Within PBEsol, a Na-on-Sc substitution in orthorhombic Ge2MgSc (space group Amm2, #38) (14.3% Na substitution) is found to have a lattice constant a of 3.770 Å, a lattice constant b of 4.083 Å, a lattice constant c of 9.967 Å, a mean distance from the doped site to its 7 nearest neighbours of 2.949 Å and a change in volume per atom of 1.609 %.